We ran BEEF-vdW on rev-vdW-DF2 geometries on an ordered monolayer of the carboxylic acid C12H24O2 (R-COOH → RCOO* + ½ H2, R = undecyl) on (111) face of bare nickel (5.5 molecules per nm², 2 per cell) (remark: not checked against measurements; uncertain by about 0.2 μB) and found that its spin moment change Δm<sub>s</sub> of the FM slab on coating is 0.2 μB per molecule. When a free-standing 1.6 nm diameter [2-1-10] nanowire of Al3Ir (space group P63/mmc) (56 atoms per repeat, as Al42Ir14) is calculated with PBEsol on rescaled r²SCAN geometries (remark: partly reconstructed from the ideal cut; a slightly lower magnetic state may exist), the electronic density of states at the Fermi energy, N(E<sub>F</sub>) is 0.314 states/(eV atom). When Ga on Zn's site next to a vacancy of Zn in wurtzite ZnO (space group P63mc) (net spin 2 μB at charge +1 and 1 μB at charge 0) is calculated with HISS + one-dimensional multiphonon theory with HSE06 coupling (remark: from an extrapolated curve; other routes probably dominate; such values missed their lab check badly, and real capture can be far faster), the direct multiphonon-emission cross section for conduction-band electron capture at 300 K, q = +1 is 3.4e-20 cm². When substitutional S neighboring the H interstitial in C (space group Fd-3m) (net spin 0 μB at charge +1 and 1 μB at charge 0) is calculated with HISS + one-dimensional multiphonon theory with HSE06 coupling (remark: from an extrapolated curve; other routes probably dominate; such values missed their lab check badly, and real capture can be far faster), the direct multiphonon-emission cross section for conduction-band electron capture at 300 K, q = +1 is 1.1e-18 cm².